Relaxed structures from a DFT study of Si2H6 adsorbed on Ru(0001) precovered with 1.3 hfac per nm²

They can include metastable forms and reference structures, such as a clean host or a free molecule. Learned potentials proposed many of the starting structures, and made any amorphous part.

A slab (C10F12H8O4Ru100Si2), relaxed in rev-vdW-DF2 with the first 50 atoms held:
136
Lattice="13.5531 0 0 -6.7765 11.7373 0 0 0 25" pbc="T T F"
Ru 0 1.565 6
Ru 2.711 1.565 6
Ru 5.421 1.565 6
Ru 8.132 1.565 6
Ru 10.842 1.565 6
Ru -1.355 3.912 6
Ru 1.355 3.912 6
Ru 4.066 3.912 6
Ru 6.777 3.912 6
Ru 9.487 3.912 6
Ru -2.711 6.26 6
Ru 0 6.26 6
Ru 2.711 6.26 6
Ru 5.421 6.26 6
Ru 8.132 6.26 6
Ru -4.066 8.607 6
Ru -1.355 8.607 6
Ru 1.355 8.607 6
Ru 4.066 8.607 6
Ru 6.776 8.607 6
Ru -5.421 10.955 6
Ru -2.711 10.955 6
Ru 0 10.955 6
Ru 2.711 10.955 6
Ru 5.421 10.955 6
Ru 1.355 0.782 8.138
Ru 4.066 0.782 8.138
Ru 6.777 0.782 8.138
Ru 9.487 0.782 8.138
Ru 12.198 0.782 8.138
Ru 0 3.13 8.138
Ru 2.711 3.13 8.138
Ru 5.421 3.13 8.138
Ru 8.132 3.13 8.138
Ru 10.843 3.13 8.138
Ru -1.355 5.477 8.138
Ru 1.355 5.477 8.138
Ru 4.066 5.477 8.138
Ru 6.777 5.477 8.138
Ru 9.487 5.477 8.138
Ru -2.711 7.825 8.138
Ru 0 7.825 8.138
Ru 2.711 7.825 8.138
Ru 5.421 7.825 8.138
Ru 8.132 7.825 8.138
Ru -4.066 10.172 8.138
Ru -1.355 10.172 8.138
Ru 1.355 10.172 8.138
Ru 4.066 10.172 8.138
Ru 6.777 10.172 8.138
Ru 5.441 1.583 10.241
Ru 4.055 8.598 10.242
Ru -0.011 1.576 10.287
Ru 2.713 1.565 10.255
Ru 8.14 1.562 10.281
Ru 10.84 1.561 10.272
Ru -1.351 3.918 10.289
Ru 1.366 3.912 10.276
Ru 4.078 3.921 10.252
Ru 6.779 3.921 10.277
Ru 9.491 3.92 10.254
Ru 2.721 6.25 10.276
Ru -2.708 6.255 10.254
Ru 0.002 6.269 10.275
Ru 5.42 6.264 10.277
Ru 8.141 6.262 10.279
Ru -4.076 8.603 10.289
Ru -1.342 8.609 10.273
Ru 1.353 8.612 10.27
Ru 6.774 8.613 10.273
Ru -5.416 10.951 10.29
Ru -2.695 10.958 10.269
Ru 0.001 10.955 10.277
Ru 2.707 10.955 10.271
Ru 5.432 10.953 10.273
Ru 12.197 0.722 12.35
Ru 6.794 0.761 12.342
Ru 9.468 0.758 12.332
Ru 5.441 3.166 12.33
Ru 1.386 5.502 12.331
Ru 4.076 5.484 12.336
Ru 6.767 5.478 12.327
Ru 2.68 7.804 12.316
Ru 0.05 7.852 12.331
Ru -4.039 10.245 12.347
Ru -1.304 10.179 12.334
Ru 1.347 10.172 12.331
Ru 1.345 0.786 12.401
Ru 4.117 0.79 12.35
Ru 0.054 3.096 12.364
Ru 8.088 3.094 12.4
Ru 10.908 3.069 12.384
Ru 2.745 3.156 12.372
Ru -1.264 5.463 12.391
Ru 9.459 5.5 12.43
Ru 5.381 7.784 12.39
Ru -2.696 7.931 12.392
Ru 8.097 7.866 12.358
Ru 4.006 10.145 12.37
Ru 6.803 10.177 12.43
H 6.824 2.382 13.463
H -2.659 8.221 14.039
O 0.88 2.155 14.125
H 11.072 2.981 14.07
Si 9.449 3.84 14.136
H -1.107 5.48 14.079
Si -2.701 6.349 14.129
O 7.317 8.861 14.097
O 5.873 11.29 14.088
O -4.435 11.44 14.101
C 6.091 8.257 14.349
C 4.75 10.509 14.332
C 3.447 0.494 14.357
C 2.104 2.74 14.38
C 4.877 9.059 14.433
C 3.311 1.94 14.451
H 4.153 2.438 14.935
F 10.167 0.634 15.034
H 4.052 8.57 14.954
F 1.146 4.846 15.053
F 7.091 6.194 15.095
F -1.969 10.373 15.065
C 2.016 3.855 15.416
C 6.205 7.182 15.427
C 3.841 11.129 15.392
C -2.407 11.621 15.408
F 5.471 0.643 15.625
H 9.421 3.791 15.631
F 3.213 4.443 15.64
H -2.671 6.393 15.621
F 2.747 10.37 15.635
F 5.02 6.581 15.679
F 1.567 3.372 16.598
F 6.65 7.716 16.588
F 4.5 11.287 16.561
F -3.05 11.487 16.59

A slab (C10F12H8O4Ru100Si2), relaxed in rev-vdW-DF2 with the first 50 atoms held:
136
Lattice="13.5531 0 0 -6.7765 11.7373 0 0 0 25" pbc="T T F"
Ru 0 1.565 6
Ru 2.711 1.565 6
Ru 5.421 1.565 6
Ru 8.132 1.565 6
Ru 10.842 1.565 6
Ru -1.355 3.912 6
Ru 1.355 3.912 6
Ru 4.066 3.912 6
Ru 6.777 3.912 6
Ru 9.487 3.912 6
Ru -2.711 6.26 6
Ru 0 6.26 6
Ru 2.711 6.26 6
Ru 5.421 6.26 6
Ru 8.132 6.26 6
Ru -4.066 8.607 6
Ru -1.355 8.607 6
Ru 1.355 8.607 6
Ru 4.066 8.607 6
Ru 6.776 8.607 6
Ru -5.421 10.955 6
Ru -2.711 10.955 6
Ru 0 10.955 6
Ru 2.711 10.955 6
Ru 5.421 10.955 6
Ru 1.355 0.782 8.138
Ru 4.066 0.782 8.138
Ru 6.777 0.782 8.138
Ru 9.487 0.782 8.138
Ru 12.198 0.782 8.138
Ru 0 3.13 8.138
Ru 2.711 3.13 8.138
Ru 5.421 3.13 8.138
Ru 8.132 3.13 8.138
Ru 10.843 3.13 8.138
Ru -1.355 5.477 8.138
Ru 1.355 5.477 8.138
Ru 4.066 5.477 8.138
Ru 6.777 5.477 8.138
Ru 9.487 5.477 8.138
Ru -2.711 7.825 8.138
Ru 0 7.825 8.138
Ru 2.711 7.825 8.138
Ru 5.421 7.825 8.138
Ru 8.132 7.825 8.138
Ru -4.066 10.172 8.138
Ru -1.355 10.172 8.138
Ru 1.355 10.172 8.138
Ru 4.066 10.172 8.138
Ru 6.777 10.172 8.138
Ru 0.019 1.57 10.25
Ru 5.417 1.564 10.249
Ru 6.803 3.923 10.245
Ru 2.726 1.58 10.288
Ru 8.142 1.572 10.266
Ru 10.855 1.554 10.286
Ru -1.349 3.914 10.274
Ru 1.352 3.907 10.282
Ru 4.069 3.917 10.27
Ru 9.5 3.905 10.274
Ru -2.708 6.256 10.253
Ru -0.01 6.258 10.251
Ru 2.716 6.27 10.274
Ru 5.422 6.259 10.28
Ru 8.126 6.273 10.277
Ru -4.078 8.613 10.273
Ru -1.355 8.601 10.292
Ru 1.367 8.606 10.281
Ru 4.074 8.607 10.279
Ru 6.767 8.618 10.283
Ru -2.7 10.95 10.278
Ru 5.413 10.949 10.254
Ru -5.403 10.979 10.251
Ru 0.001 10.961 10.278
Ru 2.711 10.97 10.285
Ru 1.343 0.786 12.308
Ru -0.005 3.106 12.33
Ru 8.165 3.123 12.327
Ru 10.86 3.123 12.334
Ru 5.438 3.158 12.349
Ru 4.086 5.497 12.328
Ru 6.754 5.497 12.338
Ru 2.71 7.819 12.324
Ru 8.113 7.832 12.335
Ru -4.111 10.176 12.316
Ru 1.347 10.156 12.326
Ru 4.013 0.735 12.449
Ru 6.791 0.801 12.366
Ru 9.522 0.763 12.361
Ru 12.225 0.809 12.374
Ru 2.742 3.085 12.367
Ru 1.445 5.425 12.402
Ru 9.415 5.45 12.402
Ru -2.748 7.9 12.397
Ru 0.017 7.893 12.394
Ru 5.397 7.851 12.368
Ru -1.379 10.227 12.357
Ru 6.806 10.181 12.372
Ru -1.365 5.426 12.452
Ru 3.991 10.129 12.455
H 8.186 4.721 13.474
H 1.719 5.324 14.049
O 3.613 2.15 14.12
Si -2.817 6.248 14.142
Si 0.07 6.214 14.137
H 0.081 8.029 14.084
H -2.771 8.094 14.082
O 5.001 9.067 14.123
O -1.767 11.393 14.134
O 3.582 11.529 14.115
C 6.131 0.426 14.379
C 11.59 0.373 14.369
C 6.042 1.87 14.445
C 4.859 2.717 14.351
C 6.124 9.842 14.363
C 6.011 11.291 14.457
H 6.898 2.35 14.925
F 0.866 10.354 14.927
H 0.078 0.041 14.951
F 7.457 7.944 15.013
F 10.582 2.448 15.056
F 3.932 4.821 15.068
C 11.495 1.489 15.404
C 4.805 3.824 15.399
C 7.059 9.204 15.384
C 0.289 11.514 15.398
F -0.873 2.118 15.591
F 6.013 4.405 15.593
H 0.121 6.223 15.629
H -2.879 6.251 15.637
F -5.367 9.931 15.574
F 8.071 0.591 15.77
F -0.393 11.158 16.509
F 11.097 1.005 16.603
F 4.39 3.337 16.593
F 6.452 9.068 16.584

A slab (C10F12H8O4Ru100Si2), relaxed in rev-vdW-DF2 with the first 50 atoms held:
136
Lattice="13.5531 0 0 -6.7765 11.7373 0 0 0 25" pbc="T T F"
Ru 0 1.565 6
Ru 2.711 1.565 6
Ru 5.421 1.565 6
Ru 8.132 1.565 6
Ru 10.842 1.565 6
Ru -1.355 3.912 6
Ru 1.355 3.912 6
Ru 4.066 3.912 6
Ru 6.777 3.912 6
Ru 9.487 3.912 6
Ru -2.711 6.26 6
Ru 0 6.26 6
Ru 2.711 6.26 6
Ru 5.421 6.26 6
Ru 8.132 6.26 6
Ru -4.066 8.607 6
Ru -1.355 8.607 6
Ru 1.355 8.607 6
Ru 4.066 8.607 6
Ru 6.776 8.607 6
Ru -5.421 10.955 6
Ru -2.711 10.955 6
Ru 0 10.955 6
Ru 2.711 10.955 6
Ru 5.421 10.955 6
Ru 1.355 0.782 8.138
Ru 4.066 0.782 8.138
Ru 6.777 0.782 8.138
Ru 9.487 0.782 8.138
Ru 12.198 0.782 8.138
Ru 0 3.13 8.138
Ru 2.711 3.13 8.138
Ru 5.421 3.13 8.138
Ru 8.132 3.13 8.138
Ru 10.843 3.13 8.138
Ru -1.355 5.477 8.138
Ru 1.355 5.477 8.138
Ru 4.066 5.477 8.138
Ru 6.777 5.477 8.138
Ru 9.487 5.477 8.138
Ru -2.711 7.825 8.138
Ru 0 7.825 8.138
Ru 2.711 7.825 8.138
Ru 5.421 7.825 8.138
Ru 8.132 7.825 8.138
Ru -4.066 10.172 8.138
Ru -1.355 10.172 8.138
Ru 1.355 10.172 8.138
Ru 4.066 10.172 8.138
Ru 6.777 10.172 8.138
Ru 5.423 1.564 10.244
Ru 0.005 6.259 10.248
Ru 5.415 10.95 10.24
Ru 0.008 1.556 10.269
Ru 2.71 1.561 10.268
Ru 8.132 1.573 10.276
Ru 10.842 1.558 10.291
Ru -1.338 3.922 10.286
Ru 1.35 3.904 10.268
Ru 4.072 3.921 10.264
Ru 6.787 3.909 10.259
Ru 9.492 3.903 10.295
Ru -2.685 6.268 10.254
Ru 2.716 6.271 10.271
Ru 5.435 6.264 10.278
Ru 8.123 6.264 10.286
Ru -4.069 8.611 10.275
Ru -1.348 8.611 10.276
Ru 1.367 8.601 10.28
Ru 4.074 8.606 10.274
Ru 6.777 8.607 10.277
Ru -2.709 10.938 10.276
Ru -5.421 10.965 10.271
Ru 0.005 10.954 10.269
Ru 2.714 10.969 10.278
Ru 4.09 0.786 12.299
Ru 2.765 3.133 12.321
Ru 10.888 3.142 12.325
Ru 4.079 5.51 12.335
Ru 5.42 7.814 12.331
Ru 8.097 7.826 12.328
Ru 2.761 7.852 12.334
Ru -1.353 10.211 12.33
Ru 1.381 10.173 12.321
Ru 4.041 10.161 12.314
Ru 6.738 0.743 12.395
Ru 9.481 0.814 12.36
Ru 12.169 0.769 12.383
Ru 0.032 3.08 12.356
Ru 5.375 3.117 12.379
Ru 1.453 5.446 12.393
Ru -1.31 5.455 12.435
Ru 6.801 5.46 12.365
Ru 9.472 5.485 12.363
Ru -2.721 7.928 12.389
Ru 0.031 7.917 12.403
Ru 6.73 10.138 12.374
Ru -4.077 10.221 12.358
Ru 1.413 0.839 12.468
Ru 8.2 3.161 12.466
H 2.651 4.716 13.479
O 8.678 1.817 14.094
O 0.484 1.916 14.113
O 7.236 4.22 14.093
H 9.253 5.566 14.055
Si -2.705 6.281 14.143
Si 0.157 6.261 14.135
H -2.793 8.105 14.072
H 0.085 8.118 14.083
O -4.902 11.186 14.095
C 7.456 1.201 14.346
C 6.11 3.447 14.345
C 7.411 10.598 14.334
C -0.652 1.148 14.353
C 6.239 1.997 14.436
C 6.219 11.433 14.434
H 5.38 10.958 14.946
H 5.413 1.505 14.955
F 11.458 2.981 14.988
F 8.343 8.486 15.031
F 1.728 10.899 15.084
F 4.91 5.357 15.174
C 7.579 0.111 15.409
C 12.006 1.791 15.411
C 5.245 4.067 15.441
C 7.492 9.499 15.39
F 4.097 3.376 15.635
H -2.721 6.305 15.636
H 0.222 6.263 15.63
F 6.289 8.931 15.631
F -0.373 11.205 15.613
F 10.981 0.995 15.772
F -0.837 2.086 16.523
F 7.967 0.637 16.593
F 5.916 4.078 16.62
F -5.593 9.986 16.562

A slab (C10F12H8O4Ru100Si2), relaxed in rev-vdW-DF2 with the first 50 atoms held:
136
Lattice="13.5531 0 0 -6.7765 11.7373 0 0 0 25" pbc="T T F"
Ru 0 1.565 6
Ru 2.711 1.565 6
Ru 5.421 1.565 6
Ru 8.132 1.565 6
Ru 10.842 1.565 6
Ru -1.355 3.912 6
Ru 1.355 3.912 6
Ru 4.066 3.912 6
Ru 6.777 3.912 6
Ru 9.487 3.912 6
Ru -2.711 6.26 6
Ru 0 6.26 6
Ru 2.711 6.26 6
Ru 5.421 6.26 6
Ru 8.132 6.26 6
Ru -4.066 8.607 6
Ru -1.355 8.607 6
Ru 1.355 8.607 6
Ru 4.066 8.607 6
Ru 6.776 8.607 6
Ru -5.421 10.955 6
Ru -2.711 10.955 6
Ru 0 10.955 6
Ru 2.711 10.955 6
Ru 5.421 10.955 6
Ru 1.355 0.782 8.138
Ru 4.066 0.782 8.138
Ru 6.777 0.782 8.138
Ru 9.487 0.782 8.138
Ru 12.198 0.782 8.138
Ru 0 3.13 8.138
Ru 2.711 3.13 8.138
Ru 5.421 3.13 8.138
Ru 8.132 3.13 8.138
Ru 10.843 3.13 8.138
Ru -1.355 5.477 8.138
Ru 1.355 5.477 8.138
Ru 4.066 5.477 8.138
Ru 6.777 5.477 8.138
Ru 9.487 5.477 8.138
Ru -2.711 7.825 8.138
Ru 0 7.825 8.138
Ru 2.711 7.825 8.138
Ru 5.421 7.825 8.138
Ru 8.132 7.825 8.138
Ru -4.066 10.172 8.138
Ru -1.355 10.172 8.138
Ru 1.355 10.172 8.138
Ru 4.066 10.172 8.138
Ru 6.777 10.172 8.138
Ru 4.051 8.614 10.249
Ru 6.785 8.628 10.24
Ru -0.002 1.568 10.271
Ru 2.716 1.55 10.254
Ru 5.422 1.568 10.273
Ru 8.139 1.551 10.276
Ru 10.83 1.56 10.278
Ru -1.362 3.914 10.289
Ru 1.341 3.925 10.254
Ru 4.085 3.91 10.263
Ru 6.782 3.92 10.279
Ru 9.497 3.925 10.255
Ru 5.426 6.245 10.259
Ru -2.715 6.264 10.256
Ru -0.001 6.275 10.275
Ru 2.72 6.255 10.281
Ru 8.135 6.266 10.281
Ru -4.069 8.614 10.272
Ru -1.347 8.605 10.274
Ru 1.354 8.619 10.275
Ru 2.723 10.941 10.288
Ru 5.424 10.939 10.286
Ru -5.407 10.955 10.275
Ru -2.707 10.969 10.289
Ru 0 10.956 10.283
Ru 6.798 0.741 12.332
Ru 9.475 0.731 12.328
Ru 1.326 0.815 12.324
Ru 12.167 0.774 12.32
Ru 2.69 3.149 12.282
Ru 1.341 5.476 12.32
Ru 6.784 5.496 12.329
Ru 0.029 7.847 12.335
Ru 2.69 7.76 12.35
Ru 5.45 7.798 12.282
Ru 8.118 7.829 12.329
Ru -4.061 10.18 12.338
Ru -1.323 10.164 12.349
Ru 1.345 10.161 12.328
Ru 0.05 3.073 12.372
Ru 5.419 3.128 12.363
Ru 8.089 3.076 12.373
Ru 10.88 3.073 12.386
Ru -1.279 5.456 12.394
Ru 4.054 5.534 12.372
Ru -2.699 7.902 12.408
Ru 6.789 10.159 12.357
Ru 4.066 0.794 12.497
Ru 9.451 5.515 12.455
Ru 4.074 10.156 12.508
H -2.719 9.351 13.475
H 7.968 2.801 14.035
O 0.974 2.043 14.064
H 10.935 2.945 14.084
H -1.129 5.369 14.082
Si -2.659 6.36 14.148
O 3.632 6.865 14.067
Si 9.414 3.889 14.15
C 2.272 2.578 14.284
O 5.288 2.801 14.346
C 4.75 7.715 14.278
O 6.457 10.243 14.34
C 3.245 1.464 14.497
C 4.666 1.629 14.531
C 4.281 9.117 14.498
C 5.127 10.27 14.521
H 2.841 0.582 15.01
F 6.76 0.571 15.012
F 12.065 0.863 14.968
F 1.354 4.67 15.034
H 3.323 9.208 15.026
F 5.982 5.811 15.06
C 2.184 3.629 15.391
C 5.631 7.102 15.366
C 4.723 11.434 15.42
C 5.464 0.713 15.455
F 3.385 11.638 15.495
H 9.394 3.849 15.642
H -2.632 6.405 15.643
F 6.778 7.786 15.56
F -1.83 11.209 15.58
F 3.371 4.16 15.713
F 1.648 3.099 16.521
F 4.983 7.049 16.555
F 5.546 1.25 16.691
F 5.176 11.25 16.676

A slab (C10F12H8O4Ru100Si2), relaxed in rev-vdW-DF2 with the first 50 atoms held:
136
Lattice="13.5531 0 0 -6.7765 11.7373 0 0 0 27.5" pbc="T T F"
Ru 0 1.565 6
Ru 2.711 1.565 6
Ru 5.421 1.565 6
Ru 8.132 1.565 6
Ru 10.842 1.565 6
Ru -1.355 3.912 6
Ru 1.355 3.912 6
Ru 4.066 3.912 6
Ru 6.777 3.912 6
Ru 9.487 3.912 6
Ru -2.711 6.26 6
Ru 0 6.26 6
Ru 2.711 6.26 6
Ru 5.421 6.26 6
Ru 8.132 6.26 6
Ru -4.066 8.607 6
Ru -1.355 8.607 6
Ru 1.355 8.607 6
Ru 4.066 8.607 6
Ru 6.776 8.607 6
Ru -5.421 10.955 6
Ru -2.711 10.955 6
Ru 0 10.955 6
Ru 2.711 10.955 6
Ru 5.421 10.955 6
Ru 1.355 0.782 8.138
Ru 4.066 0.782 8.138
Ru 6.777 0.782 8.138
Ru 9.487 0.782 8.138
Ru 12.198 0.782 8.138
Ru 0 3.13 8.138
Ru 2.711 3.13 8.138
Ru 5.421 3.13 8.138
Ru 8.132 3.13 8.138
Ru 10.843 3.13 8.138
Ru -1.355 5.477 8.138
Ru 1.355 5.477 8.138
Ru 4.066 5.477 8.138
Ru 6.777 5.477 8.138
Ru 9.487 5.477 8.138
Ru -2.711 7.825 8.138
Ru 0 7.825 8.138
Ru 2.711 7.825 8.138
Ru 5.421 7.825 8.138
Ru 8.132 7.825 8.138
Ru -4.066 10.172 8.138
Ru -1.355 10.172 8.138
Ru 1.355 10.172 8.138
Ru 4.066 10.172 8.138
Ru 6.777 10.172 8.138
Ru 5.414 1.563 10.247
Ru 10.84 1.545 10.284
Ru 0.001 1.557 10.275
Ru 2.705 1.566 10.267
Ru 8.132 1.571 10.27
Ru -1.345 3.912 10.279
Ru 1.367 3.915 10.282
Ru 4.066 3.916 10.271
Ru 6.773 3.909 10.266
Ru 9.479 3.918 10.283
Ru -2.696 6.267 10.265
Ru 0.002 6.26 10.273
Ru 2.706 6.259 10.289
Ru 5.425 6.263 10.278
Ru 8.124 6.258 10.282
Ru -4.07 8.606 10.273
Ru -1.349 8.619 10.257
Ru 1.361 8.599 10.286
Ru 4.075 8.61 10.287
Ru 6.768 8.611 10.284
Ru -5.423 10.949 10.274
Ru 5.426 10.948 10.272
Ru -2.716 10.953 10.264
Ru 0.012 10.958 10.267
Ru 2.718 10.958 10.285
Ru 1.356 0.774 12.335
Ru 4.031 0.765 12.317
Ru 12.213 0.768 12.341
Ru 0.014 3.063 12.325
Ru 2.712 3.111 12.334
Ru 10.897 3.087 12.306
Ru 4.038 5.486 12.333
Ru 9.568 5.507 12.332
Ru 2.752 7.848 12.341
Ru 5.431 7.814 12.337
Ru 8.109 7.843 12.335
Ru 1.362 10.149 12.333
Ru -4.062 10.178 12.333
Ru -1.363 10.213 12.32
Ru 4.071 10.176 12.339
Ru 6.782 10.17 12.342
Ru 6.743 0.747 12.389
Ru 9.489 0.804 12.37
Ru 5.36 3.117 12.394
Ru 8.198 3.164 12.44
Ru -1.351 5.398 12.444
Ru 1.35 5.444 12.367
Ru 6.814 5.459 12.354
Ru -2.719 7.891 12.384
Ru 0.021 7.889 12.418
O 8.673 1.856 14.079
O 7.272 4.28 14.079
O 0.049 5.618 14.059
O -2.761 5.664 14.085
C 7.443 1.259 14.34
C 6.135 3.524 14.337
C -2.645 7.03 14.338
C 6.235 2.074 14.434
C -0.028 6.974 14.356
C -1.322 7.634 14.46
H 5.413 1.594 14.971
F 4.839 5.429 15.033
F 8.613 7.204 15.028
H -1.302 8.583 15.002
F 2.266 7.076 15.076
F 1.812 11.085 15.195
C 7.571 0.208 15.438
C 5.245 4.175 15.395
C 0.977 7.334 15.45
C -3.654 7.485 15.392
F 4.128 3.449 15.634
F -3.583 8.819 15.621
F -0.347 11.22 15.58
F 0.911 8.634 15.794
F 7.824 0.791 16.634
F 5.909 4.309 16.563
F 0.745 6.597 16.56
F -3.441 6.856 16.569
H -1.353 8.83 17.835
H -2.205 11.056 18.254
Si -1.839 9.758 18.9
H -4.832 8.689 19.033
H -0.718 10.002 19.855
Si -3.7 8.841 19.994
H -3.369 7.499 20.558
H -4.132 9.738 21.105

A slab (C10F12H8O4Ru100Si2), relaxed in rev-vdW-DF2 with the first 50 atoms held:
136
Lattice="13.5531 0 0 -6.7765 11.7373 0 0 0 27.5" pbc="T T F"
Ru 0 1.565 6
Ru 2.711 1.565 6
Ru 5.421 1.565 6
Ru 8.132 1.565 6
Ru 10.842 1.565 6
Ru -1.355 3.912 6
Ru 1.355 3.912 6
Ru 4.066 3.912 6
Ru 6.777 3.912 6
Ru 9.487 3.912 6
Ru -2.711 6.26 6
Ru 0 6.26 6
Ru 2.711 6.26 6
Ru 5.421 6.26 6
Ru 8.132 6.26 6
Ru -4.066 8.607 6
Ru -1.355 8.607 6
Ru 1.355 8.607 6
Ru 4.066 8.607 6
Ru 6.776 8.607 6
Ru -5.421 10.955 6
Ru -2.711 10.955 6
Ru 0 10.955 6
Ru 2.711 10.955 6
Ru 5.421 10.955 6
Ru 1.355 0.782 8.138
Ru 4.066 0.782 8.138
Ru 6.777 0.782 8.138
Ru 9.487 0.782 8.138
Ru 12.198 0.782 8.138
Ru 0 3.13 8.138
Ru 2.711 3.13 8.138
Ru 5.421 3.13 8.138
Ru 8.132 3.13 8.138
Ru 10.843 3.13 8.138
Ru -1.355 5.477 8.138
Ru 1.355 5.477 8.138
Ru 4.066 5.477 8.138
Ru 6.777 5.477 8.138
Ru 9.487 5.477 8.138
Ru -2.711 7.825 8.138
Ru 0 7.825 8.138
Ru 2.711 7.825 8.138
Ru 5.421 7.825 8.138
Ru 8.132 7.825 8.138
Ru -4.066 10.172 8.138
Ru -1.355 10.172 8.138
Ru 1.355 10.172 8.138
Ru 4.066 10.172 8.138
Ru 6.777 10.172 8.138
Ru 5.414 1.562 10.247
Ru 10.841 1.545 10.284
Ru 0.001 1.557 10.275
Ru 2.705 1.567 10.266
Ru 8.133 1.572 10.27
Ru -1.346 3.913 10.28
Ru 1.367 3.915 10.283
Ru 4.066 3.917 10.272
Ru 6.774 3.909 10.266
Ru 9.479 3.918 10.283
Ru -2.696 6.266 10.265
Ru 0.001 6.26 10.273
Ru 2.707 6.258 10.291
Ru 5.424 6.262 10.279
Ru 8.124 6.258 10.281
Ru -4.07 8.606 10.273
Ru -1.348 8.621 10.257
Ru 1.361 8.598 10.286
Ru 4.075 8.611 10.288
Ru 6.768 8.611 10.284
Ru -5.422 10.949 10.274
Ru 5.427 10.948 10.271
Ru -2.716 10.952 10.264
Ru 0.012 10.958 10.267
Ru 2.718 10.958 10.284
Ru 1.357 0.774 12.335
Ru 4.031 0.764 12.319
Ru 12.213 0.769 12.34
Ru 0.014 3.063 12.325
Ru 2.712 3.112 12.335
Ru 10.897 3.088 12.307
Ru 4.038 5.487 12.335
Ru 9.567 5.507 12.331
Ru 2.753 7.848 12.341
Ru 5.43 7.815 12.337
Ru 8.11 7.842 12.335
Ru 1.363 10.149 12.333
Ru -4.062 10.18 12.333
Ru -1.361 10.213 12.322
Ru 4.073 10.177 12.338
Ru 6.782 10.17 12.341
Ru 6.743 0.748 12.387
Ru 9.489 0.805 12.368
Ru 5.361 3.115 12.393
Ru 8.197 3.164 12.441
Ru -1.352 5.399 12.446
Ru 1.349 5.444 12.368
Ru 6.814 5.457 12.354
Ru -2.717 7.89 12.38
Ru 0.021 7.887 12.416
O 8.676 1.854 14.077
O 7.268 4.277 14.08
O 0.049 5.622 14.06
O -2.766 5.667 14.086
C 7.446 1.256 14.339
C 6.133 3.517 14.338
C -2.649 7.033 14.336
C 6.24 2.069 14.445
C -0.03 6.979 14.358
C -1.326 7.635 14.463
H 5.418 1.587 14.981
F 4.82 5.419 15.016
F 8.602 7.243 15.001
H -1.308 8.584 15.001
F 2.269 7.132 15.065
F 1.793 11.044 15.143
C 7.584 0.194 15.425
C 5.238 4.171 15.39
C -3.662 7.496 15.382
C 0.974 7.336 15.454
F 4.127 3.439 15.637
F -3.571 8.826 15.623
F -0.345 11.232 15.599
F 0.87 8.622 15.839
F 0.775 6.559 16.542
F 7.894 0.76 16.615
F 5.901 4.323 16.557
F -3.477 6.853 16.555
H 3.736 0.393 17.075
H -1.24 9.132 17.988
Si 4.304 0.292 18.457
H 5.585 1.059 18.488
Si -2.107 9.782 19.018
H -3.405 9.047 19.078
H 3.342 0.924 19.406
H -1.431 9.68 20.344
